Simulation summary

* pristine Mo(110), reaction Hf(NMe2)4 → C8H23HfN4* + H* (by C-H scission; Hf(NMe2)4 = tetrakis(dimethylamido)hafnium), 1.12 nm² supercell: r²SCAN+rVV10 (remark: this method missed its lab check on barriers) activation barrier (from the adsorbed state) 0.47 eV, transition-state energy (relative to the separated reactants) -3.25 eV
* CO(ads) → C(ads) + O(ads) over Al-terminated Al3Ta (110): harmonic transition-state theory on optB88-vdW//rev-vdW-DF2 (remark: the same calculation in rev-vdW-DF2 missed its lab check on barriers) log10 of the forward rate constant in s⁻¹ (200 °C) 5.3, log10 of the forward rate constant in s⁻¹ (300 °C) 6.5, log10 of the forward rate constant in s⁻¹ (400 °C) 7.3, log10 of the backward rate constant in s⁻¹ (300 °C, per site at unit coverages) -0.9, log10 of the reaction probability per collision from the gas (300 °C) -1.9
* Si(100)-(2×1):H with one H per dimer atom, reaction [C4H10O3P]* + Ru(tmm)(CO)3 → [C4H10O3P]Ru(tmm)(CO)2* + CO (Ru(tmm)(CO)3 = tricarbonyl(trimethylenemethane)ruthenium) at a full inhibitor layer of butylphosphonic acid (bound by BuPO3H2 + H* → PC4H10O3* + H2; 5.1 per nm²), less one molecule per cell,, 1.18 nm² supercell: r²SCAN+rVV10 (remark: not checked against measurements) reaction energy (from the separated reactants to the adsorbed products) 1.74 eV, reaction energy (from the separated reactants to the separated products) 1.42 eV
* methanol molecule adsorbed on the clean (100) surface of MgO, not dissociated, surface concentration 0.71E14 cm-2: ωB97M-V//r²SCAN+rVV10 adsorption energy (negative if bound) -0.67 eV
* wurtzite-type GaN with calcium substituted on 8.33% and hafnium on 8.33% of the cation sites, unstressed, disorder represented by a single Ga40Ca4Hf4N48 quasirandom cell: r²SCAN+rVV10 effective coordination number of Ga 3.9, mean bond length of Ga 1.953 Å, effective coordination number of Ca 4.0, mean bond length of Ca 2.264 Å, effective coordination number of Hf 4.1, mean bond length of Hf 2.057 Å
* bare Ir(111) surface, Al atom (in CH3Al; bonded to C, and to 3 Ir of the surface) of reacted AlHMe2 (split into CH3Al (on Ir), H (on Ir) and CH3 (on Ir)), adsorbate coverage of 0.98 per nm²: r²SCAN ΔSCF on r²SCAN+rVV10 geometries (remark: not checked against measurements; other products may be lower) core-level Al 2p3/2 binding-energy shift (relative to Al bonded to H and 2 C in gaseous AlHMe2, after adding the adsorbate-free surface's work function) -1.90 eV, initial-state part of the Al 2p3/2 shift (relative to Al bonded to H and 2 C in gaseous AlHMe2, after adding the adsorbate-free surface's work function) 1.47 eV, final-state (screening) part of the Al 2p3/2 shift (relative to Al bonded to H and 2 C in gaseous AlHMe2, after adding the adsorbate-free surface's work function) -3.37 eV
* pristine Cu(111), reaction MoCl5 → MoCl4* + Cl* at a full inhibitor layer of 3-hexyne (bound by hexyne → C6H9* + ½ H2; 2.7 per nm²), 1.48 nm² supercell, gas pressure 10 Pa: transition-state theory on rev-vdW-DF2//r²SCAN+rVV10 (remark: not checked against measurements; from a constrained structure, not a true saddle; the inhibitors move aside, over an unknown barrier; with estimated vibrations) log10 of the reverse rate constant in s⁻¹ (400 °C) 12.1, log10 of the forward rate per site in s⁻¹, ignoring the reverse reaction (400 °C) 4.1
* IrTa [Pmma], r²SCAN geometry, b < c < a setting: LAK mean Fermi velocity 5.32 ×10⁵ m/s